Crystal	Case	Method	Remark	Result
Ti(CH3CH(CH3)O)3 adsorbed on Si/Ti-terminated C54-TiSi2(131) (axes a < b < c)	-	optB88-vdW//rev-vdW-DF2	the same calculation in rev-vdW-DF2 missed its lab check	formation energy relative to Ti(s), CH4(g), H2O(g) and H2(g) -1.58 eV
Ti(CH3)Cp adsorbed on Si/Ti-terminated Ti5Si3(0001)	-	rev-vdW-DF2	this method missed its lab check; the program warned about an electronic state	formation energy E_f with respect to solid titanium and gaseous CH4 and H2 3.27 eV
near-interface V_Al, SiO2 on the polar faces of Al0.25Ga0.75N	0.6 Å into the Al0.25Ga0.75N from interface 1, the metal face, (0001), of Al0.25Ga0.75N against SiO2, at a site bonded to 3 N + 1 O, Fermi level at the VBM of Al0.25Ga0.75N, against fcc Al	hybrid DFT (HSE06)	one site in one model; the defect moves or rebonds away from this site; includes a wider rearrangement of the stack; a hybrid's energy for a metal is a doubtful reference; not checked against measurements	ΔHf (q = +4) 2.97 eV
ruthenium cyclo[CH2CHCHCHCHCH] fragment on Ru(10-15) with a 13.3 O/nm² precoverage	cell cross-section 1.35 nm^2	optB88-vdW//rev-vdW-DF2	the same calculation in rev-vdW-DF2 missed its lab check on clean surfaces; the search may have missed a lower arrangement of the layer	formation energy E_f with respect to solid ruthenium and gaseous CH4 and H2 5.68 eV
one added water molecule (whole or as two hydroxyls) in amorphous Ga-Zn oxide (Ga:Zn = 1:2)	at a site beside a void where it rests at charge 0 as two hydroxyls, with O bonded to Zn at 1.98 Å, Zn at 2.00 Å, Zn at 2.11 Å, and O bonded to Zn at 1.89 Å, Zn at 1.94 Å, Zn at 2.22 Å, Fermi level at the conduction band minimum, against water vapour	DFT (r2SCAN)	a learned potential made the glass; not checked against measurements, and a related check on crystals missed; without dispersion; one site in one model	charged-state formation energy (q = 0) -1.65 eV
germanium vacancy near the interface of HfO2/SiO2 on Si0.5Ge0.5(001) coherently strained to Si	1.7 Å into the Si0.5Ge0.5 from interface 1, the upper (001) face of Si0.5Ge0.5 against SiO2, at a site bonded to 4 Si, Fermi level at the VBM of Si0.5Ge0.5, against Ge	HISS	one site in one model; a nearby site is lower; a lower state of another sort isn't counted; includes a wider rearrangement of the stack; not converged with the cell's size; not checked against measurements	ΔHf (q = -2) 4.98 eV
near-interface H interstitial in SiO2/Si(110)	a-SiO2 at 5.2 Å from interface 2, q = +1 with 1 bonded O, q = -1 with 1 bonded Si, Fermi level at EV(Si), against gas-phase H2 molecules	hybrid DFT (HSE06)	one site in one model; its depth differs with its charge; not checked against measurements	ΔHf (q = -1) 3.04 eV
oxygen vacancy in amorphous gallium–tin–zinc oxide (Ga:Sn:Zn atomic ratio 1:2:4)	mean over sites, EF = E_CBM, vs. ½O2	HSE06 (relaxed in HSE06)	a learned potential made the glass; not checked against measurements	charged-state formation energy (q = +2) 3.42 eV
CH2C(CH)CH2 adsorbed on Al-terminated NiAl(100)	-	optB88-vdW//rev-vdW-DF2	the same calculation in rev-vdW-DF2 missed its lab check	reaction energy of formation from gaseous CH4 and gaseous H2 1.98 eV
Ni(CH2CHCH2)Cp adsorbed on Ni/Si-terminated NiSi(111) precovered with 1.9 (Cp) per nm²	cell cross-section 1.54 nm^2	optB88-vdW//rev-vdW-DF2	the same calculation in rev-vdW-DF2 missed its lab check on clean surfaces	E_form referenced to the isolated gas-phase Ni(allyl)Cp molecule -2.17 eV
SiH2I on the Si-terminated IrSi(011) surface (axes b < a < c) with a precoverage of 19.1 Ir per nm²	cell cross-section 1.57 nm^2	RPBE//rev-vdW-DF2	the same calculation in rev-vdW-DF2 missed its lab check on clean surfaces; the surface itself rearranges; an adsorbed state may be short-lived	ΔEf (vs. SiH4(g), HI(g), H2(g)) -2.07 eV
OH_ad on the RhAl(110) facet terminated by both Al and Rh and already bearing Al(CH3) at a surface density of 5.9 nm⁻²	cell cross-section 1.01 nm^2	rev-vdW-DF2	this method missed its lab check on clean surfaces; the surface itself rearranges	reaction energy of formation from gaseous H2O and gaseous H2 -0.62 eV; ΔΔE_ads vs. clean surface (positive = weaker binding) 0.06 eV